Relaxed structures from a DFT study of these cases:
- B on Si's site with added H near the interface of SiO2 on Si(001) (model 2)
- B on Si's site near the interface of SiO2 on Si(001) (model 2)

They can include metastable forms and reference structures, such as a clean host or a free molecule. Learned potentials proposed many of the starting structures, and made any amorphous part.

A periodic cell (BH6O84Si166, net moment 1 μB), relaxed in r2SCAN:
257
Lattice="12.1738 0 0 0 12.1738 0 0.0833 -0.0539 29.9199" pbc="T T T"
H 12.121 8.185 0.057
Si 9.067 6.958 0.211
Si 7.024 10.749 0.54
Si 4.104 5.251 0.663
O 7.847 7.937 0.667
Si 0.93 0.414 0.813
O 8.602 5.58 0.924
H 3.517 1.236 1.117
Si 10.055 3.014 1.086
O 3.857 6.801 1.055
Si 11.161 7.764 1.093
O 2.039 11.428 1.141
Si 4.903 1.762 1.216
Si 0.018 4.105 1.216
Si 10.906 11.65 1.261
Si 7.31 8.849 1.941
O 2.979 9.106 1.882
Si 6.14 0.057 2.21
Si 8.728 4.598 2.229
Si 1.126 2.342 2.294
Si 4.73 3.763 2.366
Si 3.533 7.656 2.41
Si 9.914 1.158 2.479
Si 12.049 6.075 2.462
Si 10.989 9.663 2.467
Si 2.506 10.57 2.453
Si 6.73 4.284 3.53
Si 5.578 8.011 3.505
Si 7.92 0.672 3.631
Si 9.025 9.199 3.62
Si 4.344 11.506 3.613
Si 2.948 3.016 3.677
Si 1.788 6.687 3.703
Si 10.265 5.469 3.818
Si 0.63 10.233 3.829
Si 11.639 1.823 3.872
Si 6.12 6.138 4.894
Si 3.667 1.175 4.973
Si 7.299 2.49 4.985
Si 2.384 4.851 5.05
Si 9.63 7.361 5.042
Si 4.926 9.725 5.016
Si 8.481 11.006 5.014
Si 0.04 12.118 5.128
Si 10.963 3.667 5.155
Si 1.213 8.441 5.169
Si 5.476 1.847 6.345
Si 4.281 5.497 6.308
Si 1.884 0.579 6.417
Si 9.1 3.048 6.42
Si 7.845 6.721 6.402
Si 11.49 7.902 6.432
Si 3.091 9.11 6.407
Si 6.692 10.376 6.402
Si 10.324 11.554 6.4
Si 0.607 4.286 6.484
Si 6.083 0.03 7.734
Si 4.872 3.676 7.713
Si 3.671 7.289 7.749
Si 9.727 1.209 7.757
Si 1.24 2.416 7.769
Si 8.489 4.889 7.757
Si 12.132 6.105 7.818
Si 7.267 8.55 7.766
Si 10.922 9.743 7.779
Si 2.469 10.938 7.779
Si 7.907 0.605 9.106
Si 11.571 1.798 9.114
Si 3.057 3.059 9.113
Si 6.678 4.271 9.121
Si 10.304 5.477 9.149
Si 1.823 6.735 9.122
Si 5.455 7.941 9.136
Si 9.092 9.143 9.126
Si 0.6 10.354 9.115
Si 4.281 11.595 9.121
Si 12.17 -0.017 10.512
Si 3.656 1.228 10.492
Si 7.281 2.413 10.459
Si 10.931 3.617 10.461
Si 2.433 4.894 10.457
Si 6.09 6.12 10.476
Si 9.706 7.333 10.482
Si 1.211 8.558 10.503
Si 4.862 9.785 10.496
Si 8.509 10.973 10.492
Si 9.104 2.982 11.814
Si 0.588 4.27 11.782
Si 4.265 5.506 11.816
Si 11.522 7.958 11.837
Si 1.84 0.587 11.866
Si 5.479 1.822 11.86
Si 7.899 6.747 11.858
Si 3.029 9.219 11.862
Si 6.685 10.4 11.856
Si 10.332 11.544 11.882
Si 1.226 2.457 13.131
Si 8.493 4.84 13.099
Si 12.101 6.094 13.114
Si 3.67 7.366 13.128
Si 9.678 1.176 13.241
Si 4.902 3.683 13.174
Si 7.339 8.621 13.222
Si 6.025 -0.001 13.271
Si 10.954 9.743 13.297
Si 2.417 10.978 13.349
Si 1.775 6.773 14.354
Si 11.582 1.828 14.464
Si 3.068 3.053 14.471
Si 6.735 4.295 14.541
Si 10.269 5.441 14.469
Si 5.491 8 14.505
Si 7.828 0.581 14.652
Si 9.13 9.193 14.702
Si 0.565 10.365 14.732
Si 4.255 11.563 14.748
Si 2.533 4.999 15.629
Si 10.979 3.631 15.812
Si 6.367 6.245 15.806
Si 7.35 2.51 15.949
Si 9.418 7.138 15.866
Si 1.139 8.39 15.946
Si 12.112 0.139 15.995
Si 3.641 1.337 15.973
Si 4.856 9.642 16.099
Si 8.474 11.009 16.16
O 7.878 6.694 16.43
Si 4.187 6.143 16.892
Si 0.667 4.501 16.966
Si 11.508 7.296 17.127
Si 9.357 2.631 17.23
Si 3.199 8.31 17.224
Si 10.088 0.288 17.258
Si 1.755 0.892 17.314
Si 5.476 2.065 17.294
Si 6.748 9.971 17.54
O 12.174 5.873 17.606
O 5.091 3.338 18.233
H 2.151 11.95 18.211
O 5.942 0.878 18.296
O 4.026 5.464 18.387
Si 1.395 2.919 18.507
O 11.34 8.101 18.52
O 9.189 3.378 18.71
B 4.777 4.457 18.924
O 3.018 8.452 18.859
Si 6.014 11.611 19.017
O 9.886 10.162 19.198
Si 7.277 8.37 19.348
O 8.838 7.84 19.419
Si 10.477 11.653 19.41
O 6.28 7.076 19.492
Si 10.245 8.64 19.555
O 4.542 11.289 19.618
O 0.32 2.914 19.742
O 12.05 11.658 19.856
O 5.245 4.71 20.178
Si 8.91 3.207 20.303
O 7.062 11.705 20.255
O 7.869 1.992 20.514
Si 2.968 8.207 20.463
H 7.041 9.184 20.562
O 9.64 0.085 20.662
Si 5.446 6.271 20.654
O 2.341 12.076 20.782
O 4.057 7.076 20.928
O 1.455 7.85 20.923
Si 8.108 0.478 21.032
O 8.278 4.516 21.022
O 10.989 8.634 20.979
Si 3.673 11.156 20.97
O 10.279 2.834 21.08
Si 11.877 2.711 21.217
O 3.324 9.6 21.201
Si 0.767 12.049 21.165
Si 12.213 7.866 21.713
O 0.232 1.282 21.753
O 11.715 6.333 21.799
O 6.359 6.042 21.986
O 4.551 11.641 22.23
O 0.17 3.819 22.28
Si 7.365 4.808 22.345
O 0.645 10.93 22.295
H 7.921 0.349 22.479
O 6.605 3.433 22.776
Si 12.032 5.25 22.942
O 0.137 8.582 23.176
O 8.271 5.23 23.625
Si 12.228 10.157 23.565
O 4.987 1.544 23.701
O 1.172 5.766 23.706
Si 4.602 -0.019 23.756
O 10.717 10.701 23.797
O 10.847 5.249 24.023
Si 6.115 2.621 24.089
O 3.145 11.909 24.42
Si 9.453 4.766 24.635
O 5.711 11.382 24.628
O 9.553 3.15 24.736
O 7.329 1.828 24.828
O 8.207 10.618 24.76
O 6.324 8.859 24.946
O 0.976 10.456 24.87
O 3.244 5.216 25.027
O 5.629 6.319 24.958
Si 9.727 11.069 25.024
O 5.462 3.698 25.093
O 9.667 0.513 25.226
Si 1.659 5.393 25.187
Si 6.729 10.371 25.343
Si 8.833 1.889 25.441
Si 4.751 5.074 25.505
Si 2.394 10.96 25.486
O 0.987 3.965 25.605
Si 6.061 7.578 25.875
O 3.333 9.698 25.872
O 9.244 5.435 26.099
O 1.271 6.612 26.188
O 10.296 10.162 26.233
O 2.918 2.433 26.577
O 7.4 7.23 26.71
O 0.457 1.546 26.81
Si 1.383 2.9 26.769
O 4.868 7.888 26.924
O 2.147 11.733 26.882
O 8.76 2.209 27.021
O 6.679 10.524 26.976
O 4.742 5.146 27.121
H 3.635 2.666 27.177
Si 8.298 6.015 27.279
Si 3.744 8.982 27.275
O 12.022 8.498 27.495
Si 1.094 7.425 27.58
Si 11.126 9.865 27.575
Si 0.903 0.221 27.666
O 7.321 4.808 27.77
O 12 11.205 27.849
O 2.433 8.285 27.914
O 5.447 2.911 28.083
O 1.137 3.688 28.144
Si 5.785 4.504 28.159
O 5.507 0.284 28.261
O 4.426 10.038 28.312
Si 5.838 10.857 28.351
O 9.288 0.142 28.496
Si 8.874 1.709 28.537
O 9.161 6.599 28.525
O 0.921 6.277 28.728
O 10.008 9.777 28.771
Si 5.865 1.663 29.042
O 1.271 0.739 29.161
O 7.458 1.801 29.307
Si 1.31 4.786 29.295
O 9.873 2.647 29.396
O 5.496 5.126 29.614
Si 9.393 11.087 29.588
O 2.883 4.72 29.744

A periodic cell (BH6O84Si166, net moment 1 μB), relaxed in r2SCAN:
257
Lattice="12.1738 0 0 0 12.1738 0 0.0833 -0.0539 29.9199" pbc="T T T"
H 12.125 8.2 0.052
Si 9.064 6.966 0.201
Si 7.018 10.759 0.546
Si 4.107 5.269 0.668
O 7.848 7.945 0.668
Si 0.937 0.417 0.806
O 8.609 5.586 0.916
H 3.53 1.25 1.121
Si 10.052 3.019 1.079
O 3.882 6.823 1.057
Si 11.163 7.772 1.083
O 2.048 11.438 1.143
Si 4.916 1.777 1.217
Si 0.013 4.109 1.221
Si 10.908 11.656 1.251
Si 7.316 8.857 1.944
O 2.992 9.121 1.884
Si 6.146 0.071 2.214
Si 8.734 4.608 2.224
Si 1.134 2.349 2.286
Si 4.739 3.778 2.365
Si 3.546 7.671 2.413
Si 9.921 1.164 2.474
Si 12.054 6.086 2.457
Si 10.996 9.671 2.461
Si 2.516 10.583 2.456
Si 6.74 4.298 3.528
Si 5.589 8.024 3.511
Si 7.931 0.681 3.631
Si 9.035 9.209 3.618
Si 4.353 11.519 3.617
Si 2.956 3.026 3.672
Si 1.797 6.697 3.697
Si 10.273 5.48 3.813
Si 0.637 10.242 3.825
Si 11.648 1.831 3.865
Si 6.134 6.151 4.895
Si 3.679 1.189 4.971
Si 7.312 2.503 4.98
Si 2.396 4.862 5.045
Si 9.643 7.372 5.041
Si 4.94 9.739 5.019
Si 8.494 11.016 5.014
Si 10.977 3.678 5.147
Si 0.05 12.129 5.124
Si 1.226 8.451 5.166
Si 5.491 1.861 6.34
Si 4.295 5.508 6.305
Si 1.895 0.591 6.412
Si 9.116 3.06 6.414
Si 7.861 6.73 6.402
Si 11.505 7.912 6.431
Si 3.103 9.121 6.406
Si 6.708 10.386 6.405
Si 10.336 11.565 6.399
Si 0.621 4.296 6.478
Si 6.102 0.047 7.729
Si 4.89 3.689 7.711
Si 3.687 7.299 7.746
Si 9.744 1.224 7.753
Si 1.256 2.428 7.765
Si 8.507 4.897 7.755
Si 12.149 6.113 7.813
Si 7.286 8.558 7.769
Si 10.939 9.756 7.777
Si 2.482 10.952 7.773
Si 7.926 0.622 9.102
Si 11.589 1.811 9.11
Si 3.075 3.072 9.108
Si 6.697 4.279 9.12
Si 10.322 5.485 9.146
Si 1.839 6.742 9.118
Si 5.474 7.947 9.135
Si 9.114 9.152 9.128
Si 0.617 10.369 9.114
Si 4.298 11.613 9.108
Si 12.191 0.001 10.512
Si 3.677 1.243 10.486
Si 7.298 2.424 10.466
Si 10.951 3.628 10.46
Si 2.453 4.904 10.458
Si 6.111 6.124 10.477
Si 9.729 7.337 10.481
Si 1.228 8.568 10.495
Si 4.886 9.806 10.474
Si 8.535 10.991 10.485
Si 9.128 2.993 11.814
Si 0.608 4.278 11.784
Si 4.287 5.507 11.821
Si 11.547 7.958 11.838
Si 3.056 9.235 11.833
Si 6.705 10.426 11.835
Si 1.865 0.61 11.863
Si 5.492 1.83 11.867
Si 7.92 6.76 11.855
Si 10.356 11.558 11.882
Si 1.249 2.474 13.143
Si 8.52 4.852 13.097
Si 12.145 6.101 13.126
Si 3.717 7.395 13.1
Si 9.703 1.189 13.246
Si 4.911 3.68 13.195
Si 7.362 8.654 13.195
Si 6.044 0.004 13.275
Si 10.972 9.743 13.289
Si 2.438 10.985 13.318
Si 1.847 6.789 14.336
Si 11.609 1.831 14.476
Si 3.072 3.07 14.517
Si 6.759 4.305 14.538
Si 10.296 5.454 14.467
Si 5.532 8.028 14.484
Si 7.847 0.605 14.653
Si 9.131 9.227 14.687
Si 0.6 10.354 14.698
Si 4.261 11.538 14.737
Si 2.643 5.07 15.659
Si 11.022 3.647 15.815
Si 6.385 6.275 15.767
Si 9.423 7.175 15.832
Si 1.21 8.399 15.924
Si 12.124 0.095 15.974
Si 3.629 1.291 15.976
Si 7.366 2.526 15.959
Si 4.864 9.62 16.107
Si 8.486 11.043 16.167
O 7.894 6.718 16.406
Si 0.704 4.655 16.872
Si 4.321 6.061 17.03
Si 11.513 7.399 17.058
Si 9.4 2.64 17.226
Si 10.119 0.299 17.283
Si 1.798 0.635 17.331
Si 5.441 2.093 17.251
Si 3.248 8.239 17.28
O 12.149 5.964 17.525
Si 6.726 10.071 17.545
O 4.924 3.418 18.053
O 1.29 3.771 18.114
H 2.151 11.577 18.086
O 5.89 1.003 18.369
B 4.746 4.689 18.485
O 11.37 8.206 18.455
Si 0.739 2.324 18.603
O 9.219 3.408 18.694
O 2.968 8.524 18.882
Si 5.947 11.707 19.036
O 8.846 7.853 19.29
Si 7.317 8.477 19.315
O 9.9 10.176 19.27
O 6.256 7.242 19.48
Si 10.253 8.634 19.517
Si 10.465 11.676 19.457
O 4.468 11.39 19.638
O 4.997 4.962 19.79
O 12.032 11.738 19.931
O 0.766 2.514 20.213
Si 8.993 3.198 20.287
O 6.997 11.763 20.275
O 7.924 2.012 20.504
Si 5.389 6.354 20.538
Si 2.923 8.277 20.485
H 7.207 9.268 20.561
O 9.6 0.066 20.709
O 2.28 -0.038 20.929
O 4.033 7.162 20.924
Si 8.075 0.499 21.05
O 10.406 2.795 20.97
O 8.36 4.485 21.048
O 1.43 7.871 20.952
O 10.938 8.488 20.96
Si 3.631 11.225 21.011
O 3.281 9.666 21.219
Si 0.705 11.995 21.305
Si 11.917 2.532 21.469
O 11.778 6.2 21.748
Si 12.177 7.77 21.712
O 6.278 5.905 21.826
O 12.21 1.07 22.113
O 4.564 11.669 22.247
Si 7.336 4.754 22.293
O 0.62 10.711 22.25
H 7.866 0.394 22.496
O 0.092 3.686 22.52
O 6.587 3.372 22.724
Si 11.993 5.201 22.99
O 12.195 8.449 23.203
O 8.166 5.229 23.61
Si 12.178 10.034 23.567
O 1.122 5.754 23.745
Si 4.573 -0.015 23.781
O 4.938 1.555 23.756
O 10.692 10.649 23.791
O 10.75 5.329 23.996
Si 6.1 2.617 24.079
O 3.1 11.869 24.396
Si 9.377 4.79 24.607
O 9.518 3.171 24.687
O 5.678 11.398 24.668
O 7.315 1.828 24.825
O 0.952 10.367 24.848
O 8.182 10.634 24.771
O 5.571 6.36 24.942
O 3.219 5.181 25.02
O 6.296 8.877 24.966
Si 9.711 11.07 25.01
O 5.489 3.741 25.056
O 9.666 0.522 25.172
Si 1.641 5.391 25.213
Si 8.831 1.897 25.409
Si 6.708 10.386 25.366
Si 4.734 5.086 25.486
Si 2.353 10.919 25.466
O 0.947 3.979 25.649
Si 6.021 7.593 25.887
O 3.309 9.681 25.881
O 9.184 5.438 26.079
O 1.29 6.629 26.201
O 10.279 10.182 26.235
O 2.894 2.422 26.552
O 7.356 7.225 26.717
O 0.429 1.548 26.825
Si 1.366 2.894 26.785
O 2.096 11.716 26.845
O 8.794 2.212 26.992
O 4.841 7.893 26.951
O 6.67 10.528 26.998
O 4.734 5.152 27.102
H 3.615 2.637 27.155
Si 8.264 6.015 27.278
Si 3.718 8.989 27.297
O 11.998 8.498 27.492
Si 1.077 7.433 27.593
Si 11.103 9.868 27.578
Si 0.881 0.214 27.663
O 7.303 4.797 27.772
O 2.406 8.304 27.947
O 11.976 11.204 27.866
O 5.412 2.914 28.073
Si 5.763 4.504 28.149
O 1.163 3.668 28.174
O 5.488 0.291 28.266
O 4.404 10.054 28.32
Si 5.821 10.865 28.366
O 9.278 0.149 28.489
Si 8.877 1.72 28.515
O 9.14 6.603 28.513
O 0.895 6.271 28.724
O 9.982 9.778 28.771
Si 5.856 1.674 29.034
O 1.284 0.725 29.15
O 7.452 1.826 29.263
Si 1.303 4.79 29.306
O 9.87 2.652 29.387
O 5.482 5.133 29.601
Si 9.381 11.097 29.586
O 2.872 4.752 29.764

A periodic cell (BH6O84Si166, charge -1), relaxed in r2SCAN:
257
Lattice="12.1738 0 0 0 12.1738 0 0.0833 -0.0539 29.9199" pbc="T T T"
H 12.092 8.177 0.054
Si 9.041 6.942 0.219
Si 7.013 10.742 0.556
Si 4.074 5.245 0.663
O 7.826 7.928 0.673
Si 0.919 0.406 0.826
O 8.58 5.57 0.943
H 3.521 1.224 1.117
Si 10.038 3.002 1.104
O 3.849 6.797 1.06
Si 11.141 7.749 1.095
O 2.03 11.419 1.147
Si 4.907 1.754 1.221
Si 12.172 4.09 1.229
Si 10.893 11.636 1.259
O 2.973 9.096 1.887
Si 7.3 8.837 1.956
Si 6.134 0.048 2.224
Si 8.715 4.584 2.246
Si 1.118 2.331 2.305
Si 4.723 3.756 2.364
Si 3.526 7.645 2.419
Si 9.905 1.139 2.488
Si 12.037 6.063 2.469
Si 10.977 9.649 2.469
Si 2.499 10.559 2.459
Si 6.72 4.265 3.542
Si 5.571 7.993 3.516
Si 7.917 0.652 3.647
Si 9.02 9.178 3.63
Si 4.338 11.489 3.623
Si 2.947 2.998 3.682
Si 1.783 6.667 3.708
Si 10.259 5.45 3.83
Si 0.623 10.213 3.832
Si 11.632 1.802 3.881
Si 6.116 6.118 4.906
Si 3.666 1.157 4.983
Si 7.295 2.47 4.998
Si 4.925 9.706 5.026
Si 8.479 10.982 5.028
Si 2.381 4.829 5.056
Si 9.627 7.34 5.054
Si 0.037 12.096 5.136
Si 10.959 3.644 5.165
Si 1.211 8.42 5.174
Si 4.28 5.466 6.317
Si 1.884 0.551 6.425
Si 5.477 1.818 6.36
Si 9.1 3.023 6.434
Si 7.845 6.692 6.414
Si 11.492 7.873 6.439
Si 3.091 9.081 6.415
Si 6.693 10.347 6.415
Si 10.325 11.526 6.412
Si 0.607 4.255 6.491
Si 6.088 0 7.748
Si 4.875 3.647 7.728
Si 9.729 1.18 7.769
Si 1.241 2.385 7.78
Si 8.491 4.862 7.775
Si 12.132 6.072 7.823
Si 3.673 7.257 7.757
Si 7.271 8.518 7.78
Si 10.93 9.712 7.788
Si 2.471 10.908 7.785
Si 7.916 0.568 9.122
Si 11.574 1.763 9.127
Si 3.06 3.023 9.125
Si 6.682 4.235 9.14
Si 1.823 6.695 9.126
Si 5.462 7.896 9.147
Si 9.105 9.103 9.135
Si 0.609 10.317 9.127
Si 4.286 11.554 9.128
Si 10.311 5.446 9.165
Si 3.663 1.186 10.498
Si 7.289 2.374 10.478
Si 10.936 3.583 10.475
Si 2.435 4.859 10.466
Si 6.099 6.08 10.5
Si 9.72 7.3 10.504
Si 1.217 8.514 10.51
Si 4.865 9.738 10.498
Si 8.528 10.929 10.5
Si 12.18 12.119 10.524
Si 9.116 2.942 11.835
Si 0.594 4.234 11.796
Si 4.264 5.467 11.832
Si 6.702 10.333 11.843
Si 1.852 0.546 11.877
Si 5.483 1.772 11.87
Si 7.919 6.699 11.881
Si 11.54 7.922 11.863
Si 3.037 9.158 11.867
Si 10.35 11.497 11.9
Si 1.246 2.421 13.139
Si 8.513 4.793 13.134
Si 12.12 6.055 13.138
Si 4.897 3.635 13.179
Si 3.68 7.321 13.161
Si 7.343 8.57 13.239
Si 6.044 12.095 13.247
Si 9.702 1.131 13.255
Si 10.979 9.705 13.335
Si 2.418 10.915 13.341
Si 1.791 6.716 14.392
Si 11.615 1.781 14.477
Si 3.074 3.015 14.497
Si 6.722 4.255 14.541
Si 10.303 5.387 14.502
Si 5.516 7.913 14.539
Si 7.836 0.514 14.63
Si 9.135 9.141 14.711
Si 4.282 11.44 14.703
Si 0.596 10.33 14.783
Si 2.565 4.966 15.683
Si 11.055 3.579 15.838
Si 3.702 1.212 15.884
Si 7.317 2.438 15.892
Si 6.311 6.157 15.873
Si 9.387 7.081 15.877
Si 1.152 8.333 15.991
Si 12.167 0.136 16.052
Si 4.848 9.541 16.112
Si 8.5 10.972 16.161
O 7.858 6.621 16.443
Si 9.318 2.63 17.121
Si 0.716 4.458 17.055
Si 4.197 5.898 17.141
Si 11.467 7.26 17.138
Si 10.094 0.302 17.258
Si 1.95 0.681 17.332
Si 5.441 2.029 17.264
Si 3.229 8.137 17.274
Si 6.745 9.966 17.525
O 12.15 5.847 17.567
H 2.295 11.572 18.001
O 4.915 3.31 18.061
O 5.947 0.913 18.342
O 1.895 1.868 18.468
O 8.998 3.47 18.52
O 11.246 7.938 18.591
B 4.095 4.322 18.682
Si 2.022 3.511 18.784
O 3.011 8.525 18.869
Si 6.105 11.634 19.021
O 10.01 10.16 19.066
Si 7.155 8.345 19.338
O 6.222 6.994 19.38
Si 10.595 11.639 19.378
O 8.743 7.941 19.532
Si 10.201 8.649 19.564
O 4.686 11.236 19.699
O 12.185 11.665 19.772
O 4.699 4.782 19.904
Si 9.133 3.259 20.119
O 1.165 3.707 20.194
O 7.234 11.751 20.192
O 10.716 3.033 20.378
O 8.25 1.975 20.525
Si 5.297 6.156 20.464
Si 2.955 8.244 20.461
H 6.765 9.12 20.543
O 9.825 12.123 20.731
O 2.46 12.1 20.768
O 4.055 7.132 20.904
O 1.43 7.872 20.881
Si 8.309 0.447 21.022
O 8.499 4.461 21.018
O 10.961 8.715 20.984
Si 3.747 11.143 20.998
Si 0.873 0.014 21.057
Si 12.18 3.025 21.079
O 3.29 9.619 21.24
O 0.425 1.51 21.44
O 6.283 5.77 21.724
Si 12.205 7.95 21.689
O 11.675 6.431 21.848
Si 7.404 4.702 22.208
O 0.611 11.222 22.314
O 4.608 11.582 22.292
H 8.033 0.33 22.457
O 12.014 3.85 22.457
O 6.712 3.293 22.66
Si 11.91 5.35 23.01
O 0.211 8.752 23.098
O 8.18 5.228 23.549
Si 12.232 10.315 23.506
O 5.01 1.541 23.694
O 1.1 5.797 23.734
Si 4.622 -0.017 23.79
O 10.691 10.751 23.768
Si 6.158 2.613 24.02
O 10.733 5.463 24.1
O 3.155 11.955 24.443
Si 9.353 4.838 24.605
O 9.534 3.222 24.708
O 5.7 11.412 24.725
O 7.339 1.852 24.846
O 8.203 10.666 24.793
O 5.502 3.762 24.942
O 5.589 6.372 24.922
O 0.942 10.58 24.852
O 3.224 5.201 24.967
O 6.329 8.885 24.987
Si 9.73 11.12 25.01
O 9.687 0.567 25.204
Si 1.645 5.4 25.183
Si 8.853 1.943 25.424
Si 4.743 5.085 25.423
Si 6.738 10.393 25.394
Si 2.368 11.018 25.488
O 0.959 3.981 25.613
Si 5.999 7.598 25.888
O 3.259 9.722 25.878
O 9.093 5.469 26.074
O 1.304 6.614 26.209
O 10.312 10.214 26.217
O 2.895 2.47 26.553
O 0.43 1.557 26.827
Si 1.357 2.913 26.77
O 7.284 7.229 26.797
O 4.772 7.89 26.897
O 2.144 11.775 26.898
O 8.81 2.246 27.011
O 4.736 5.115 27.044
O 6.702 10.512 27.029
H 3.602 2.623 27.191
Si 8.212 6.013 27.306
Si 3.683 9.006 27.276
O 11.988 8.495 27.479
Si 1.069 7.431 27.588
Si 11.115 9.879 27.563
Si 0.888 0.235 27.682
O 7.279 4.772 27.797
O 2.383 8.32 27.948
O 12.006 11.201 27.87
O 5.38 2.891 28.072
Si 5.73 4.482 28.13
O 1.113 3.691 28.15
O 5.488 0.273 28.273
O 4.405 10.041 28.306
Si 5.823 10.847 28.377
O 9.269 0.155 28.494
Si 8.871 1.727 28.523
O 9.114 6.578 28.533
O 0.883 6.279 28.733
O 9.984 9.787 28.748
Si 5.845 1.66 29.036
O 1.257 0.751 29.178
O 7.439 1.831 29.26
Si 1.27 4.788 29.303
O 9.861 2.645 29.411
O 5.429 5.124 29.573
Si 9.376 11.092 29.579
O 2.837 4.724 29.764
